DFT results

We ran DFT (r2SCAN) on V2WMn (F-43m) and found that its ΔEf is -0.03 eV per atom.